Relaxed structures from a DFT study of these cases:
- an O vacancy with added H near the interface of HfO2 on Ge(001)
- an O vacancy near the interface of HfO2 on Ge(001)

They can include metastable forms and reference structures, such as a clean host or a free molecule. Learned potentials proposed many of the starting structures, and made any amorphous part.

A periodic cell (Ge88H5Hf37O85, charge -1), relaxed in r2SCAN:
215
Lattice="11.3521 0 0 0 11.3521 0 -0.0988 -0.4446 27.7928" pbc="T T T"
Ge 0.274 2.42 0.477
Ge 8.094 5.492 0.544
Ge 5.814 7.921 0.524
Ge 11.057 8.721 0.463
Ge 2.598 0.056 0.601
Ge 5.058 3.192 0.638
Ge 3.245 4.954 0.644
Ge 8.757 11.235 0.693
Ge 9.771 6.985 1.691
Ge 7.037 9.749 1.723
Ge 4.154 1.349 1.937
Ge 1.402 4.053 1.939
Ge 4.144 6.844 1.939
Ge 6.871 4.043 2.035
Ge 1.264 9.864 1.962
Ge 10.036 1.351 2.083
Ge 11.235 5.561 3.164
Ge 5.612 11.184 3.198
Ge 2.726 8.369 3.269
Ge 8.432 8.373 3.256
Ge 2.719 2.635 3.446
Ge 8.436 2.703 3.363
Ge 5.575 5.545 3.465
Ge 11.313 11.207 3.516
Ge 7.015 1.212 4.704
Ge 9.862 4.182 4.714
Ge 1.303 6.926 4.671
Ge 4.19 9.795 4.678
Ge 4.143 4.086 4.818
Ge 7.033 7 4.761
Ge 9.815 9.751 4.777
Ge 1.363 1.269 4.9
Ge 11.266 8.324 6.143
Ge 5.591 8.396 6.149
Ge 5.609 2.648 6.153
Ge 11.26 2.741 6.185
Ge 2.705 5.531 6.156
Ge 8.455 5.584 6.162
Ge 2.812 11.181 6.202
Ge 8.406 11.192 6.17
Ge 7.027 4.121 7.531
Ge 4.145 6.962 7.541
Ge 1.348 9.746 7.55
Ge 4.21 1.259 7.625
Ge 9.833 1.29 7.563
Ge 1.324 4.137 7.631
Ge 9.875 6.947 7.633
Ge 7.007 9.788 7.602
Ge 5.569 5.525 8.932
Ge 11.276 11.188 8.928
Ge 2.781 2.712 9.013
Ge 8.454 2.749 8.971
Ge 2.734 8.341 8.995
Ge 8.473 8.415 9.02
Ge 5.596 11.167 9.037
Ge 11.263 5.525 9.08
Ge 1.328 1.242 10.34
Ge 7.046 1.299 10.325
Ge 7.003 6.952 10.321
Ge 4.186 4.164 10.45
Ge 4.142 9.732 10.434
Ge 9.859 4.089 10.509
Ge 1.328 6.973 10.476
Ge 9.916 9.829 10.473
Ge 2.699 -0.172 11.779
Ge 8.556 0.056 11.78
Ge 5.641 2.664 11.753
Ge 8.39 5.615 11.805
Ge 5.595 8.287 11.8
Ge -0.034 2.584 11.852
Ge 2.724 5.565 11.902
Ge -0.005 8.424 11.959
Ge 7.05 9.925 12.939
Ge 4.036 1.377 13.098
Ge 7.104 4.034 13.175
Ge 1.38 4.011 13.271
Ge 9.859 6.965 13.294
Ge 4.231 6.894 13.37
Ge 1.304 9.979 13.443
Ge 10.01 1.183 13.469
Ge 5.504 -0.144 14.265
Ge 10.808 5.008 14.402
Ge 8.199 8.427 14.428
Ge 9.058 3.222 14.48
Ge 5.324 4.985 14.521
Ge 3.145 8.774 14.587
O 6.772 7.377 14.674
Ge 2.772 2.623 14.857
Ge 0.357 0.295 15.206
O 4.429 10.029 15.195
O 4.316 3.655 15.276
H 6.298 0.561 15.398
H 11.178 5.272 15.854
O 8.704 3.086 16.243
O 6.043 5.285 16.151
O 8.186 8.9 16.195
O 3.237 5.723 16.343
O 2.727 8.466 16.268
H 4.419 1.3 16.414
O 10.902 10.757 16.585
O 8.581 6.022 16.666
Hf 6.781 7.217 16.683
O 0.187 7.823 16.957
O 4.445 0.868 17.283
O 5.106 8.026 17.305
Hf 7.604 4.265 17.408
Hf 1.998 6.852 17.411
Hf 4.28 9.779 17.406
O 2.291 10.705 17.405
O 8.369 0.56 17.533
O 5.896 3.036 17.451
Hf 4.278 4.514 17.519
O 6.235 10.491 17.734
O 2.562 3.242 17.864
O 0.418 5.604 17.939
Hf 0.52 9.606 17.946
Hf 8.371 9.892 18.044
Hf 2.462 1.212 18.114
Hf 6.509 1.224 18.067
Hf 9.979 6.787 18.111
O 5.889 5.594 18.492
O 7.752 7.796 18.482
O 10.03 8.796 18.624
O 0.553 1.418 18.684
Hf 9.806 1.605 18.658
O 2.961 5.588 18.84
O 10.528 3.59 18.936
O 8.436 5.277 18.943
O 2.02 8.264 18.883
O 8.044 2.696 18.969
Hf 1.116 4.122 19.121
O 9.856 -0.252 19.421
O 4.105 9.93 19.479
O 1.024 10.391 19.829
O 5.788 0.945 19.885
Hf 6.905 6.554 19.876
O 2.975 1.087 19.986
O 4.343 3.717 19.973
O 7.592 10.18 19.964
O 10.293 6.407 20.083
Hf 9.197 4.12 20.467
O 5.98 8.206 20.538
Hf 2.495 9.16 20.678
Hf 5.704 10.286 20.692
Hf 0.817 0.846 20.846
O 10.091 1.88 20.799
O 1.286 2.856 20.805
O 1.359 5.354 20.832
Hf 3.474 5.434 20.821
Hf 4.538 2.097 21.048
Hf 9.179 10.338 21.189
O 7.949 5.572 21.309
O 3.382 7.371 21.296
O 5.427 5.816 21.494
O 10.527 4.466 21.94
Hf 10.927 6.704 21.929
O 9.402 8.493 21.928
O 8.101 3.169 22.032
O 0.862 8.359 21.967
O 4.145 9.605 22.034
O 1.953 10.916 22.093
O 10.822 -0.236 22.186
O 5.391 0.379 22.329
O 8.223 0.286 22.413
Hf 5.143 7.777 22.382
Hf 1.056 3.97 22.524
O 3.236 1.814 22.565
O 3.091 4.459 22.565
O 5.389 3.196 22.67
Hf 6.806 4.625 22.704
O 6.763 9.333 22.702
Hf 9.531 1.908 22.801
O 0.28 2.067 23.223
Hf 3.58 -0.076 23.379
O 0.84 5.866 23.44
O 6.746 6.801 23.387
Hf 0.61 9.815 23.362
O 9.556 6.456 23.472
Hf 8.341 8.163 23.724
Hf 6.715 -0.199 23.901
Hf 3.806 3.279 24.05
O 2.435 9.749 24.246
O 4.565 7.521 24.315
O 9.455 3.376 24.437
O 10.347 9.018 24.399
O 9.451 0.901 24.64
O 1.75 3.677 24.592
O 7.265 4.695 24.655
O 4.961 10.481 24.694
O 6.892 1.571 24.923
O 8.001 9.89 24.919
O 0.351 -0.198 25.04
O 2.97 1.389 24.955
O 4.711 4.786 24.997
Hf 0.991 1.728 25.149
Hf 9.247 5.371 25.126
Hf 5.999 6.318 25.317
Hf 1.418 5.708 25.408
O 8.083 7.038 25.535
Hf 3.599 8.821 25.612
Hf 9.804 10.536 25.61
Hf 8.478 2.263 25.828
O 2.168 7.476 25.819
O 10.961 5.664 26.089
O 10.949 2.313 26.616
O 5.186 7.825 26.677
O 8.549 4.093 26.938
O 2.443 4.786 26.888
H 0.27 7.905 26.943
O 8.578 0.469 27.018
H 5.43 2.351 27.021
O 3.275 9.984 27.203
O 1.435 0.851 27.566
O 6.624 6.021 27.599
O 9.874 9.671 27.59

A periodic cell (Ge88H5Hf37O85, charge +3), relaxed in HSE06:
215
Lattice="11.3521 0 0 0 11.3521 0 -0.0988 -0.4446 27.7928" pbc="T T T"
Ge 10.987 8.861 0.447
Ge 0.411 2.494 0.481
Ge 5.803 7.983 0.533
Ge 2.646 0.066 0.626
Ge 3.301 5.06 0.585
Ge 8.082 5.559 0.593
Ge 8.669 0.056 0.702
Ge 5.099 3.281 0.7
Ge 9.759 7.085 1.702
Ge 7.026 9.837 1.739
Ge 1.468 4.163 1.926
Ge 4.173 1.416 1.957
Ge 10.065 1.475 2.037
Ge 4.146 6.924 1.963
Ge 1.25 9.935 1.967
Ge 6.888 4.138 2.116
Ge 11.259 5.655 3.149
Ge 5.626 11.265 3.229
Ge 2.718 8.448 3.274
Ge 8.433 8.472 3.274
Ge 8.48 2.79 3.38
Ge 11.313 -0.033 3.496
Ge 2.766 2.755 3.456
Ge 5.584 5.655 3.5
Ge 7.051 1.299 4.713
Ge 9.889 4.28 4.722
Ge 1.313 7.013 4.679
Ge 4.184 9.882 4.69
Ge 7.041 7.106 4.793
Ge 9.831 9.857 4.774
Ge 1.375 1.376 4.889
Ge 4.176 4.194 4.85
Ge 11.284 8.428 6.137
Ge 2.817 -0.074 6.206
Ge 8.436 -0.066 6.186
Ge 5.648 2.743 6.153
Ge 11.278 2.841 6.194
Ge 2.727 5.645 6.171
Ge 8.467 5.673 6.173
Ge 5.595 8.504 6.173
Ge 4.239 1.361 7.611
Ge 9.857 1.384 7.584
Ge 1.359 4.234 7.622
Ge 7.047 4.201 7.556
Ge 9.893 7.049 7.615
Ge 4.149 7.086 7.58
Ge 1.35 9.848 7.567
Ge 7.023 9.896 7.613
Ge 5.569 5.611 8.935
Ge 11.298 -0.062 8.968
Ge 5.633 -0.045 9.044
Ge 2.805 2.8 8.999
Ge 8.472 2.823 9.007
Ge 11.297 5.628 9.043
Ge 2.749 8.489 9.05
Ge 8.49 8.505 9.002
Ge 7.021 7.039 10.281
Ge 1.377 1.355 10.371
Ge 7.068 1.39 10.411
Ge 4.192 4.224 10.454
Ge 9.921 4.188 10.467
Ge 1.329 7.057 10.474
Ge 9.917 9.909 10.47
Ge 4.154 9.956 10.464
Ge 8.452 5.696 11.72
Ge 5.592 8.417 11.693
Ge 5.663 2.8 11.823
Ge 8.526 0.043 11.851
Ge 2.752 0.079 11.929
Ge -0.032 2.646 11.867
Ge 2.698 5.59 11.891
Ge -0.013 8.505 11.943
Ge 6.973 9.945 13.017
Ge 7.223 4.126 13.134
Ge 4.178 7.031 13.164
Ge 9.827 7.066 13.246
Ge 1.142 4.245 13.313
Ge 9.953 1.303 13.442
Ge 4.23 1.541 13.374
Ge 1.402 9.966 13.376
Ge 5.823 5.666 14.296
Ge 8.139 8.382 14.419
Ge 5.521 -0.168 14.482
Ge 10.623 5.184 14.51
Ge 9.047 3.277 14.572
Ge 3.167 8.75 14.567
O 6.814 7.159 14.718
O 3.783 2.63 14.753
Ge 0.152 0.035 14.939
O 4.422 9.945 15.252
H 1.15 1.164 15.376
Ge 2.444 3.61 15.406
H 6.417 0.419 15.591
H 11.161 5.431 15.905
O 5.821 5.257 16.05
O 3.114 5.129 16.093
O 2.749 8.142 16.142
O 8.086 8.713 16.181
O 8.723 2.954 16.284
O 10.954 10.607 16.416
O 8.577 5.836 16.748
Hf 6.792 7.037 16.834
O 0.199 7.638 16.999
O 2.467 2.993 17.237
O 2.289 10.514 17.247
O 5.124 7.899 17.312
O 4.44 0.624 17.407
O 5.959 2.956 17.361
Hf 2.013 6.69 17.387
Hf 4.29 9.674 17.489
Hf 7.739 4.118 17.583
Hf 4.503 4.404 17.601
O 8.373 0.411 17.695
O 6.252 10.302 17.694
O 0.54 5.364 17.896
Hf 0.549 9.463 17.86
Hf 2.563 0.982 17.96
Hf 6.376 1.047 17.998
Hf 8.255 9.742 18.001
Hf 10.015 6.741 18.202
O 6.139 5.469 18.411
O 0.54 1.502 18.537
O 7.8 7.667 18.541
O 10.011 8.855 18.472
O 3.371 5.742 18.61
Hf 9.75 1.532 18.775
O 2.025 8.131 18.808
O 10.378 3.526 18.928
O 7.982 2.638 19.032
Hf 0.96 3.696 18.996
O 8.558 5.246 19.121
O 4.13 9.802 19.531
O 4.245 3.576 19.609
O 10.166 -0.188 19.712
O 1.15 10.294 19.665
O 5.8 0.814 19.859
O 2.915 1.051 19.861
O 7.657 10.106 19.943
Hf 6.961 6.444 20.012
O 10.501 6.713 20.073
O 1.5 5.009 20.478
Hf 9.124 3.962 20.637
Hf 3.471 5.352 20.647
O 6.026 8.103 20.596
Hf 0.696 0.637 20.728
Hf 2.469 9.051 20.704
O 1.114 2.628 20.795
Hf 5.753 10.177 20.783
Hf 4.49 1.99 20.907
O 9.927 1.953 20.866
O 3.317 7.238 21.291
Hf 9.156 10.277 21.252
O 5.425 5.72 21.407
O 7.931 5.469 21.461
O 10.583 4.605 21.803
Hf 10.842 6.774 22.023
O 0.809 8.41 22.049
O 9.343 8.435 22.013
O 1.89 10.84 22.033
O 4.082 9.477 22.054
O 10.756 -0.172 22.281
O 8.135 0.203 22.349
O 5.349 0.287 22.278
O 8.108 3.128 22.266
O 3.116 4.278 22.324
O 5.396 3.103 22.384
Hf 1.081 3.932 22.405
Hf 5.076 7.661 22.407
O 3.246 1.721 22.458
O 6.7 9.288 22.71
Hf 6.691 4.547 22.839
Hf 9.522 1.813 22.92
Hf 3.543 -0.126 23.342
O 0.191 2.206 23.317
O 0.922 5.854 23.29
O 6.714 6.709 23.431
Hf 0.542 9.872 23.462
O 9.553 6.435 23.587
Hf 8.287 8.12 23.813
Hf 6.698 -0.179 23.916
Hf 3.862 3.155 23.884
O 4.558 7.511 24.346
O 2.325 9.898 24.367
O 1.898 3.708 24.477
O 4.908 4.769 24.49
O 10.244 9.107 24.451
O 8.818 0.859 24.619
O 9.429 3.271 24.573
O 4.913 10.43 24.652
O 6.392 1.691 24.808
O 7.3 4.499 24.819
O 3.008 1.383 24.864
O 0.071 0.017 25.01
O 7.848 9.807 24.987
Hf 1.05 1.824 25.159
Hf 9.297 5.289 25.224
Hf 1.512 5.74 25.305
Hf 5.993 6.293 25.361
O 8.025 6.94 25.566
Hf 3.607 8.873 25.618
Hf 9.6 10.638 25.637
Hf 7.97 2.452 25.711
O 2.125 7.548 25.689
O 11.071 5.633 26.016
O -0.076 2.563 26.646
O 2.734 4.943 26.742
O 5.151 7.8 26.677
H 0.154 8.012 26.908
O 8.381 0.62 27.022
O 8.544 4.12 27.021
H 5.533 2.459 27.085
O 3.337 9.954 27.269
O 1.488 0.832 27.587
O 6.587 6.048 27.644
O 9.777 9.814 27.595

A periodic cell (Ge88H5Hf37O85, charge +2, net moment 1 μB), relaxed in HSE06:
215
Lattice="11.3521 0 0 0 11.3521 0 -0.0988 -0.4446 27.7928" pbc="T T T"
Ge 10.989 8.855 0.448
Ge 0.383 2.499 0.48
Ge 5.796 7.99 0.542
Ge 2.637 0.077 0.617
Ge 3.277 5.064 0.61
Ge 8.077 5.561 0.592
Ge 8.669 0.051 0.703
Ge 5.08 3.292 0.692
Ge 9.752 7.087 1.695
Ge 7.016 9.846 1.733
Ge 4.159 1.428 1.949
Ge 1.442 4.165 1.928
Ge 10.051 1.478 2.041
Ge 4.134 6.934 1.963
Ge 1.243 9.946 1.96
Ge 6.873 4.143 2.107
Ge 11.244 5.663 3.143
Ge 5.614 11.277 3.214
Ge 2.708 8.461 3.267
Ge 8.422 8.479 3.259
Ge 2.745 2.761 3.445
Ge 8.464 2.799 3.371
Ge 11.302 -0.027 3.492
Ge 5.571 5.661 3.492
Ge 7.034 1.309 4.699
Ge 9.872 4.293 4.708
Ge 1.298 7.026 4.665
Ge 4.172 9.898 4.674
Ge 4.152 4.204 4.833
Ge 7.026 7.119 4.775
Ge 9.814 9.865 4.759
Ge 1.359 1.392 4.876
Ge 5.626 2.756 6.13
Ge 11.267 8.441 6.119
Ge 8.419 -0.055 6.169
Ge 2.807 -0.049 6.18
Ge 11.261 2.856 6.178
Ge 2.709 5.659 6.155
Ge 8.453 5.689 6.151
Ge 5.583 8.52 6.154
Ge 7.025 4.218 7.518
Ge 1.331 9.884 7.522
Ge 4.227 1.375 7.593
Ge 9.836 1.4 7.561
Ge 1.338 4.251 7.606
Ge 4.131 7.107 7.554
Ge 9.874 7.065 7.594
Ge 7.007 9.91 7.598
Ge 11.279 -0.045 8.939
Ge 5.561 5.634 8.898
Ge 5.619 -0.03 9.029
Ge 2.789 2.813 8.973
Ge 8.44 2.841 8.966
Ge 11.272 5.649 9.02
Ge 2.733 8.543 8.992
Ge 8.475 8.522 8.985
Ge 1.354 1.37 10.339
Ge 7 7.06 10.26
Ge 7.056 1.408 10.389
Ge 4.188 4.249 10.401
Ge 9.875 4.204 10.422
Ge 1.305 7.134 10.393
Ge 4.134 9.975 10.443
Ge 9.897 9.935 10.451
Ge 2.692 5.679 11.749
Ge 8.423 5.711 11.699
Ge 5.574 8.437 11.676
Ge 8.515 0.067 11.842
Ge 11.288 2.685 11.797
Ge 5.647 2.82 11.79
Ge 2.728 0.093 11.904
Ge -0.036 8.527 11.919
Ge 6.96 9.957 13.005
Ge 7.199 4.142 13.117
Ge 1.169 4.328 13.101
Ge 4.156 7.038 13.128
Ge 9.804 7.078 13.224
Ge 4.209 1.558 13.335
Ge 9.97 1.325 13.416
Ge 1.388 9.975 13.36
Ge 5.763 5.644 14.297
Ge 10.669 5.18 14.414
Ge 8.097 8.363 14.411
Ge 5.49 -0.157 14.457
Ge 9.05 3.301 14.533
O 3.752 2.702 14.643
Ge 3.145 8.739 14.554
O 6.776 7.136 14.709
Ge 0.166 0.049 14.938
Ge 2.273 3.58 15.221
O 4.401 9.944 15.228
H 1.141 1.195 15.368
H 6.374 0.426 15.575
H 11.223 5.428 15.808
O 5.726 5.249 16.043
O 2.99 4.994 16.134
O 2.744 8.094 16.117
O 8.69 2.966 16.229
O 8.063 8.694 16.166
O 10.973 10.591 16.401
O 8.567 5.823 16.733
Hf 6.759 6.994 16.831
O 0.226 7.619 16.985
O 5.125 7.916 17.301
O 2.314 10.509 17.255
O 4.459 0.613 17.45
O 5.963 2.933 17.367
Hf 2.022 6.642 17.386
Hf 4.302 9.695 17.469
Hf 7.732 4.101 17.577
Hf 4.41 4.287 17.636
O 8.405 0.382 17.698
O 6.27 10.305 17.695
O 2.651 3.009 17.811
Hf 0.588 9.449 17.846
Hf 6.407 1.039 18.019
O 0.524 5.372 17.956
Hf 8.262 9.705 17.989
Hf 2.607 0.969 18.124
Hf 10.049 6.71 18.184
O 6.154 5.448 18.397
O 10.03 8.835 18.442
O 7.791 7.655 18.529
O 0.565 1.442 18.599
O 3.395 5.723 18.635
Hf 9.78 1.494 18.785
O 2.028 8.108 18.815
O 10.401 3.47 18.908
O 8.002 2.608 19.018
Hf 1.015 3.683 19.039
O 8.587 5.225 19.098
O 4.143 9.787 19.52
O 1.189 10.303 19.666
O 10.18 -0.222 19.751
O 4.423 3.614 19.77
O 5.846 0.807 19.887
O 7.669 10.084 19.944
O 3.009 1.001 20.008
Hf 6.975 6.43 19.984
O 10.498 6.707 20.076
O 1.551 4.991 20.526
Hf 9.169 3.951 20.605
O 6.042 8.096 20.59
Hf 3.525 5.335 20.681
Hf 2.49 9.035 20.693
Hf 0.689 0.621 20.767
O 1.149 2.605 20.833
Hf 5.757 10.173 20.766
O 9.961 1.931 20.875
Hf 4.571 1.993 20.991
O 3.358 7.237 21.297
Hf 9.146 10.264 21.271
O 7.98 5.473 21.431
O 5.47 5.727 21.445
O 10.613 4.585 21.796
Hf 10.846 6.759 22.017
O 0.825 8.392 22.048
O 9.363 8.426 22.034
O 4.1 9.488 22.049
O 1.888 10.836 22.068
O 8.13 3.125 22.228
O 10.75 -0.195 22.314
O 5.371 0.284 22.297
O 8.138 0.211 22.364
Hf 1.113 3.925 22.427
O 3.147 4.318 22.405
Hf 5.109 7.668 22.407
O 3.284 1.745 22.524
O 5.429 3.121 22.52
O 6.726 9.277 22.717
Hf 6.763 4.562 22.819
Hf 9.535 1.811 22.918
O 0.202 2.184 23.332
O 0.913 5.846 23.309
Hf 3.55 -0.12 23.351
O 6.726 6.699 23.45
Hf 0.557 9.847 23.466
O 9.548 6.411 23.581
Hf 8.303 8.107 23.828
Hf 6.708 -0.194 23.928
Hf 3.867 3.176 23.966
O 4.576 7.522 24.348
O 2.339 9.89 24.374
O 1.875 3.699 24.515
O 10.258 9.081 24.472
O 8.872 0.853 24.631
O 9.423 3.275 24.558
O 4.83 4.774 24.713
O 4.921 10.426 24.66
O 7.292 4.504 24.802
O 3.007 1.38 24.913
O 6.431 1.652 24.855
O 0.1 -0.016 25.032
O 7.864 9.801 24.998
Hf 1.048 1.807 25.178
Hf 9.293 5.289 25.229
Hf 1.499 5.736 25.319
Hf 5.982 6.292 25.378
O 8.047 6.936 25.586
Hf 3.612 8.87 25.618
Hf 9.624 10.622 25.642
Hf 8.006 2.427 25.727
O 2.135 7.542 25.696
O 11.057 5.646 26.032
O 11.22 2.537 26.645
O 5.151 7.811 26.688
O 2.644 4.933 26.795
H 0.159 8.012 26.909
O 8.393 0.616 27.029
O 8.534 4.115 27.023
H 5.502 2.465 27.078
O 3.332 9.961 27.269
O 1.477 0.85 27.587
O 9.78 9.808 27.606
O 6.585 6.058 27.656

A periodic cell (Ge88H5Hf37O85, charge +1), relaxed in HSE06:
215
Lattice="11.3521 0 0 0 11.3521 0 -0.0988 -0.4446 27.7928" pbc="T T T"
Ge 0.245 2.419 0.507
Ge 5.766 7.944 0.547
Ge 11.029 8.717 0.471
Ge 2.573 0.063 0.612
Ge 5.007 3.211 0.641
Ge 3.204 4.989 0.643
Ge 8.046 5.522 0.58
Ge 8.735 11.221 0.72
Ge 9.738 6.991 1.703
Ge 7.003 9.752 1.736
Ge 4.12 1.358 1.94
Ge 1.369 4.061 1.936
Ge 6.83 4.046 2.039
Ge 4.116 6.849 1.961
Ge 1.243 9.862 1.959
Ge 10.013 1.343 2.101
Ge 11.198 5.557 3.154
Ge 5.577 11.187 3.188
Ge 8.4 2.698 3.348
Ge 2.692 8.367 3.263
Ge 8.395 8.369 3.256
Ge 2.678 2.636 3.436
Ge 5.546 5.544 3.465
Ge 11.294 11.197 3.513
Ge 1.269 6.918 4.644
Ge 6.985 1.205 4.679
Ge 9.827 4.17 4.695
Ge 9.79 9.743 4.747
Ge 4.159 9.787 4.662
Ge 4.109 4.077 4.782
Ge 7.005 6.991 4.758
Ge 1.335 1.257 4.897
Ge 5.567 2.635 6.101
Ge 2.679 5.521 6.105
Ge 8.419 5.56 6.145
Ge 11.228 8.309 6.1
Ge 5.559 8.392 6.131
Ge 8.382 11.177 6.123
Ge 11.213 2.723 6.161
Ge 2.784 11.158 6.187
Ge 9.782 1.261 7.53
Ge 6.969 4.089 7.485
Ge 4.114 6.933 7.496
Ge 1.308 9.709 7.511
Ge 4.194 1.248 7.58
Ge 1.308 4.12 7.56
Ge 9.845 6.939 7.583
Ge 6.997 9.783 7.557
Ge 2.749 2.692 8.945
Ge 8.364 2.698 8.92
Ge 5.537 5.502 8.89
Ge 2.695 8.291 8.941
Ge 11.233 11.151 8.877
Ge 11.252 5.508 8.98
Ge 8.432 8.386 8.97
Ge 5.604 11.179 8.977
Ge 1.294 1.219 10.252
Ge 9.806 4.08 10.328
Ge 6.973 6.923 10.277
Ge 4.15 9.71 10.281
Ge 6.994 1.284 10.369
Ge 4.146 4.131 10.389
Ge 1.304 6.897 10.423
Ge 9.878 9.784 10.415
Ge 2.74 11.154 11.61
Ge 11.197 2.575 11.662
Ge 8.422 5.578 11.692
Ge 5.528 8.273 11.699
Ge 8.479 -0.063 11.77
Ge 5.564 2.691 11.778
Ge 2.676 5.459 11.865
Ge 11.295 8.336 11.863
Ge 6.965 9.825 12.952
Ge 4.03 1.26 13.074
Ge 1.188 3.952 13.145
Ge 7.156 4.026 13.093
Ge 4.123 6.903 13.238
Ge 1.429 9.801 13.171
Ge 9.908 1.238 13.314
Ge 9.858 6.892 13.253
Ge 5.46 -0.217 14.311
Ge 2.022 1.955 14.314
Ge 5.859 5.616 14.337
Ge 8.191 8.321 14.396
Ge 9.012 3.203 14.504
Ge 10.756 4.965 14.45
Ge 0.317 0.063 14.607
Ge 3.13 8.713 14.588
O 6.824 7.145 14.673
O 4.366 9.966 15.17
H 6.257 0.519 15.396
H 11.248 5.215 15.868
O 2.401 2.365 16.031
O 5.928 5.259 16.079
O 8.084 8.789 16.118
O 8.592 3.008 16.199
H 2.465 3.33 16.182
O 2.606 8.331 16.195
O -0.058 10.755 16.181
O 3.131 5.241 16.374
O 8.626 5.948 16.714
Hf 6.78 7.126 16.824
O 0.263 7.645 16.919
O 5.137 8.072 17.162
O 2.416 10.719 17.297
O 5.915 3.068 17.444
Hf 2.091 6.665 17.409
O 4.535 0.763 17.456
Hf 7.693 4.234 17.523
Hf 4.35 9.887 17.46
O 8.475 0.484 17.667
Hf 0.744 9.51 17.701
O 6.326 10.452 17.675
Hf 4.397 4.516 17.753
Hf 2.663 1.246 18.026
O 0.539 5.498 18.046
Hf 8.305 9.817 17.989
Hf 6.47 1.198 18.058
Hf 10.102 6.824 18.123
O 2.701 3.327 18.225
O 10.117 8.992 18.269
O 6.157 5.652 18.399
O 7.821 7.795 18.516
O 0.595 1.563 18.621
Hf 9.808 1.593 18.787
O 3.448 5.949 18.826
O 2.074 8.227 18.793
O 10.375 3.568 18.896
O 7.991 2.692 18.967
O 8.553 5.313 19.064
Hf 0.984 3.83 19.185
O 4.2 9.882 19.499
O 1.179 10.355 19.611
O 10.189 -0.121 19.764
O 5.873 0.93 19.918
O 7.712 10.22 19.949
O 3.044 1.139 19.964
O 4.545 3.786 19.976
Hf 7.014 6.569 19.983
O 10.446 6.835 20.049
Hf 9.132 4.042 20.564
O 6.08 8.23 20.588
Hf 2.518 9.131 20.63
Hf 0.748 0.677 20.704
O 1.528 5.136 20.66
Hf 3.529 5.449 20.796
Hf 5.781 10.303 20.755
O 9.932 2.03 20.874
O 1.142 2.685 20.919
Hf 4.568 2.098 21.035
Hf 9.173 10.391 21.305
O 8.011 5.597 21.415
O 3.379 7.366 21.361
O 5.494 5.867 21.479
O 10.588 4.647 21.773
Hf 10.836 6.83 21.978
O 0.847 8.422 21.978
O 9.382 8.535 22.018
O 4.161 9.626 22.016
O 1.943 10.888 22.008
O 8.077 3.215 22.168
O 10.825 -0.138 22.283
O 5.406 0.404 22.34
Hf 5.138 7.807 22.403
O 8.199 0.325 22.481
Hf 1.072 4.003 22.499
O 3.099 4.445 22.542
O 3.274 1.827 22.561
O 5.396 3.226 22.682
O 6.768 9.395 22.724
Hf 6.779 4.666 22.783
Hf 9.515 1.933 22.906
Hf 3.569 -0.05 23.336
O 0.182 2.233 23.382
O 0.837 5.911 23.372
O 6.725 6.849 23.435
Hf 0.614 9.866 23.388
O 9.524 6.493 23.551
Hf 8.314 8.193 23.812
Hf 6.695 -0.156 23.966
Hf 3.807 3.292 24.045
O 4.562 7.586 24.335
O 2.421 9.836 24.256
O 10.347 9.07 24.433
O 9.377 3.408 24.511
O 1.784 3.747 24.599
O 9.379 0.923 24.712
O 7.227 4.753 24.726
O 4.929 10.523 24.692
O 2.957 1.436 24.942
O 6.838 1.601 25.012
O 4.693 4.839 24.968
O 7.983 9.923 24.972
O 0.325 -0.126 25.062
Hf 0.99 1.799 25.19
Hf 9.213 5.399 25.196
Hf 1.419 5.764 25.367
Hf 5.96 6.358 25.354
O 8.05 7.078 25.6
Hf 3.578 8.877 25.611
Hf 9.803 10.57 25.65
O 2.123 7.554 25.759
Hf 8.43 2.284 25.9
O 10.971 5.69 26.065
O 10.929 2.341 26.667
O 5.127 7.846 26.714
O 2.428 4.913 26.906
H 5.388 2.354 27.033
O 8.53 4.13 26.995
H 0.243 7.889 26.955
O 8.553 0.476 27.078
O 3.265 10.003 27.228
O 1.41 0.862 27.613
O 6.585 6.054 27.648
O 9.851 9.669 27.623
